When the dissociation of adsorbed CH3CH(CH3)OH into adsorbed CH3CH(CH3)O and H on Mo(110) with 2.3 preadsorbed Cp ligands per nm² (1.75 nm² of surface per periodic cell) is calculated with r2SCAN+rVV10//rev-vdW-DF2 (remark: the same calculation in rev-vdW-DF2 missed its lab check on clean surfaces' barriers; any barrier to entering the layer is left out), the apparent activation energy relative to the gas-phase reactant is -0.69 eV.
We ran r2SCAN+rVV10//rev-vdW-DF2 on Ni(CH2CHCH2)2* dissociation to Ni(CH2CHCH2)* and CH2CHCH2* on the Si-terminated NiSi2(111) surface at a precoverage of 7.8 Cl nm⁻² (1.15 nm² of surface per periodic cell) (remark: the same calculation in rev-vdW-DF2 missed its lab check on clean surfaces' barriers; the surface itself rearranges; the layer rearranges into a higher form than its reference, and a lower one may exist) and found that its apparent activation energy relative to the gas-phase reactant is 0.43 eV.
We ran RPBE//rev-vdW-DF2 on the reaction HI* → H* + I* on Rh(111) precovered with 1.9 acac per nm² (1.57 nm² cell, acac: acetylacetonate) (remark: any barrier to entering the layer is left out; the saddle is mainly another motion than the bond's breaking) and found that its apparent activation energy relative to the gas-phase reactant is 0.22 eV.
We ran RPBE//rev-vdW-DF2 on the IrCl3* → IrCl2* + Cl* step on IrSi(011) with Si termination, axes b < a < c, and 19.1 Ir per nm² preadsorbed (1.57 nm² of surface per periodic cell) (remark: the surface itself rearranges) and found that its apparent activation energy relative to the gas-phase reactant is -4.41 eV.
When the reaction SiH2I2* → SiH2I* + I* on Si-terminated Mo3Si(110) precovered with 3.0 CO per nm² (1.35 nm² of surface per periodic cell) is calculated with r2SCAN+rVV10//rev-vdW-DF2 (remark: the same calculation in rev-vdW-DF2 missed its lab check on clean surfaces' barriers), the apparent activation energy relative to the gas-phase reactant is -1.75 eV and the change in transition-state energy from the clean surface, with both energies relative to the gas is 0.08 eV.
When MoO2Br2* → MoO2Br* + Br* over Si-terminated tetragonal MoSi2(112) in the presence of 4.0 N(CH3)2 per nm² (1.24 nm² of surface per periodic cell) is calculated with optB88-vdW//rev-vdW-DF2 (remark: the same calculation in rev-vdW-DF2 missed its lab check on clean surfaces' barriers; the saddle has no imaginary mode on a rigid slab; the surface itself rearranges; any barrier to entering the layer is left out), the apparent activation energy relative to the gas-phase reactant is -2.47 eV.
We ran r2SCAN+rVV10//rev-vdW-DF2 on the reaction Co(iPr-amd)2* → Co(CH3CH(CH3)NC(CH2)NCH(CH3)CH3)(iPr-amd)* + H* on Si-terminated CoSi2(111) precovered with 6.1 Co per nm² (1.49 nm² cell, iPr-amd: N,N'-diisopropylacetamidinate) (remark: the same calculation in rev-vdW-DF2 missed its lab check on clean surfaces' barriers; may include the slab's own magnetism; the program warned about an electronic state; may be bound too weakly, as this method favours another spin) and found that its apparent activation energy relative to the gas-phase reactant is -2.41 eV.
We ran RPBE//rev-vdW-DF2 on the elementary step AlI3* → AlI2* + I* on the Al/Ni-terminated NiAl(110) surface precovered by 2.4 acac nm⁻² (1.64 nm² cell, acac: acetylacetonate) (remark: the saddle has no imaginary mode on a rigid slab; DFT didn't follow the whole path) and found that its apparent activation energy relative to the gas-phase reactant is 0.70 eV.